{"compound": "CoSi₂", "space_group": "Fm3̄m, no. 225", "system": "single additional Ar atom, on a Co site, having kicked out the Co atom", "method": "DFT (r2SCAN)", "remark": "probably only metastable against splitting into two defects", "off-site displacement of Ar relative to the nearest Co site of the defect-free lattice [Å]": 0.34}